Calculated properties

wurtzite MgSe in P63mc
functional: DFT-PBEsol
hole effective mass (harmonic mean over directions): 0.522 m₀

C2H6Hg in P21/c, at 1 GPa
functional: r2SCAN+D3(BJ)
remark: doubtful
hole effective mass (harmonic mean over directions): 1.781 m₀

OsTlBr6 in R-3m, No. 166
functional: DFT-r2SCAN
hole effective mass (harmonic mean over directions): 1.399 m₀
maximum site-projected spin moment: 1.988 μ_B

YAlCO in P63mc
functional: DFT-r2SCAN
hole effective mass (harmonic mean over directions): 0.627 m₀
median optical transition energy E_med: 5.938 eV

NaHgSe in C2/m, No. 12, uniaxially strained by -1% along [001]
functional: DFT-r2SCAN
hole effective mass (harmonic mean over directions): 0.500 m₀

C6H6N2O4S in Cc, No. 9, sheared by +1.5% between the [001] and [010] axes
functional: HSE06+D3
remark: doubtful
hole effective mass (harmonic mean over directions): 2.837 m₀

Ga7N2P5 in I-4m2, No. 119
functional: DFT-PBEsol
hole effective mass (harmonic mean over directions): 0.170 m₀

MnZrO3 in R3c, No. 161
functional: MS2
remark: doubtful
hole effective mass (harmonic mean over directions): 5.741 m₀